Computed values

| Formula | Space group | System | Theory | Result | expt. |
|---|---|---|---|---|---|
| Hg8Te | P4/m | - | r2SCAN+rVV10 | ratio of the second-largest to the largest principal plasma energy 0.59; solar absorptance of a flat surface 31 %; luminous transmittance in daylight (10 nm film) 23 %; plasmonic quality factor −ε_1/ε_2 at 633 nm 0.55; optical reflectivity at a wavelength of 633 nm 65 %; 633 nm reflectivity contrast between light polarizations 10 points | - |
| germanium oxide | P-31m | - | r²SCAN | bulk elastic modulus 256 GPa | GeO2 (rutile type, P42/mnm): bulk modulus = 265 GPa (K' fixed at 4, high-pressure X-ray diffraction) |
| Ti2Be2C3 | P6_3/mmc | - | r²SCAN | phonon-limited resistivity at 300 K along the most conductive direction (r2SCAN) 26.28 μΩ-cm | - |
| HgB2S2 | P-3m1 | - | r²SCAN | mean atomic volume 16.8 Å^3/atom | - |
| MgMo2N3 | P6_3/mmc | - | GGA-PBEsol | mass density 7.37 g/cm^3; energy above the lowest-energy combination of other phases 46 meV per atom; N(E_F) 0.21 per eV per atom | - |
| HfZrRuPtSb2 | Pmm2 | - | r2SCAN with the gap of HSE06, with independent particles | Im(ñ) of the film at 365 nm 2.89; real part of the film's complex refractive index at 365 nm 4.27 | - |
| Ti2NbB6 | R-3m | - | r²SCAN | E_f -1.02 eV atom⁻¹ | - |
| ordered Sn0.5Ge0.5Te | R3m | temperature: 600, bands: hse06, carriers: holes, doping: 19 | perturbation theory (r2SCAN) | optical dielectric constant (AMSET input) 39.2 | - |
| CaSb2O4 | C2/m | - | r²SCAN | magnetic moment per atom 0.00 μB per atom | - |
| RbNaMgCl4 | Pmc2_1 | - | DD-r2SCANH with spin-orbit coupling | computed electronic band gap 8.45 eV | - |
| Heusler ScPd2Sn | Fm-3m | - | r²SCAN | phonon-limited resistivity at 300 K along the most conductive direction (r2SCAN) 47.46 μΩ-cm; resistivity ratio of the least conductive to the most conductive direction at the r2SCAN level 1.00; ρ_ph(77 K) from Ziman's formula with r2SCAN 10.73 μΩ-cm; r2SCAN phonon-limited TCR at 300 K 0.340 % per K; Drude relaxation time at 300 K (r2SCAN) 5.0 fs; plasma energy ħω_p (r2SCAN) 4.53 eV | - |
| ordered InAs0.5P0.5 | P2/m | - | r2SCAN+rVV10 | magnetic moment per atom 0.00 μB per atom | - |
| ScTiO3 | Cc | (001) surface | r²SCAN | surface energy γ 1.25 J/m² | - |
| La4Sn5Ge2 | P2/m | - | r²SCAN | E_f -0.79 eV atom⁻¹ | - |
| Nb5MoInSn | Pmm2 | - | r²SCAN | mean atomic volume 18.3 Å^3/atom | - |
| ordered Ge0.25Si0.75O2 | P3_221 | - | r²SCAN | magnetic moment per atom 0.00 μB per atom | - |